First-principles data

At the r²SCAN+rVV10 level, Ba<sub>4</sub>AuSe<sub>3</sub> [Pmmm, no. 47] shows an electronic DOS at the Fermi energy of 0.52 per eV per atom.
According to r²SCAN+rVV10, Ba<sub>10</sub>As<sub>4</sub>O<sub>3</sub> [I4/mmm, no. 139] has an electronic DOS at the Fermi energy of 0.45 per eV per atom.
At the r²SCAN+U level, TiSnNbO<sub>6</sub> [P-31c, no. 163] shows an electronic DOS at the Fermi energy of 0.20 per eV per atom.
According to r2SCAN, SrPtSi2 [Cmcm] has an electronic DOS at the Fermi energy of 0.40 per eV per atom.
According to r2SCAN, Ba2In3Sn [Cm] has an electronic DOS at the Fermi energy of 0.38 per eV per atom.
At the r2SCAN level, Sc2CoZn [Cmcm] shows an electronic DOS at the Fermi energy of 0.49 per eV per atom.
According to r2SCAN, LaPtAu<sub>4</sub> [R3m, no. 160] has an electronic DOS at the Fermi energy of 0.55 per eV per atom.
According to r2SCAN, Mg<sub>5</sub>Cu [P4/mmm, no. 123] has an electronic DOS at the Fermi energy of 0.36 per eV per atom.
At the r2SCAN level, TiTa [P2<sub>1</sub>/m, no. 11] shows an electronic DOS at the Fermi energy of 1.13 per eV per atom.
At the r2SCAN level, Fe<sub>3</sub>Pd<sub>12</sub>Ag [P4/mmm, no. 123] shows an electronic DOS at the Fermi energy of 0.68 per eV per atom.
According to r2SCAN, Sc<sub>8</sub>PdZn<sub>2</sub> [C2/m, no. 12] has an electronic DOS at the Fermi energy of 0.84 per eV per atom.
According to r2SCAN, MgIr<sub>2</sub>Si [P4/mmm, no. 123] has an electronic DOS at the Fermi energy of 0.34 per eV per atom.
At the r2SCAN level, V<sub>10</sub>Ge<sub>3</sub>Si<sub>3</sub> [Fmm2, no. 42] shows an electronic DOS at the Fermi energy of 0.39 per eV per atom.
At the r2SCAN level, SrNiPdSb<sub>2</sub> [P4/nmm, no. 129] shows an electronic DOS at the Fermi energy of 0.52 per eV per atom.
According to r2SCAN, AuGaAl [P4/nmm, no. 129] has an electronic DOS at the Fermi energy of 0.31 per eV per atom.
According to r2SCAN, SrAgZn<sub>3</sub> [Cmcm, no. 63] has an electronic DOS at the Fermi energy of 0.55 per eV per atom.
At the r2SCAN level, MgMn<sub>3</sub>Pd<sub>6</sub> [P-1, no. 2] shows an electronic DOS at the Fermi energy of 0.33 per eV per atom.
According to r2SCAN, Pd<sub>13</sub>As<sub>2</sub> [P-1, no. 2] has an electronic DOS at the Fermi energy of 0.59 per eV per atom.
At the r2SCAN level, Tb5Ga3 [I4/mcm] shows an electronic DOS at the Fermi energy of 0.73 per eV per atom.
At the r2SCAN level, La<sub>5</sub>RuGa<sub>2</sub> [Pbam, no. 55] shows an electronic DOS at the Fermi energy of 0.85 per eV per atom.
At the r2SCAN level, Mg<sub>4</sub>NiGa [I4/mcm, no. 140] shows an electronic DOS at the Fermi energy of 0.37 per eV per atom.
At the r2SCAN level, Y6Ni2Al [Immm] shows an electronic DOS at the Fermi energy of 0.88 per eV per atom.
According to r2SCAN, MgZrPd<sub>4</sub>Zn<sub>2</sub> [P4/mmm, no. 123] has an electronic DOS at the Fermi energy of 0.43 per eV per atom.
According to r2SCAN, Y4Al2O [I4/mmm] has an electronic DOS at the Fermi energy of 0.33 per eV per atom.